Simulation summary

formula  case  theory  remark  segregation energy from a substitutional site in bulk Cu (negative if bound) [eV]
Ta at the Σ27 (115) symmetric tilt grain boundary (tilt axis [1-10]) in fcc Cu  solute on the Cu site 2.0 Å away from the interface plane, boundary area of 1.00 nm² per solute atom  r²SCAN  this method missed its lab check  -0.13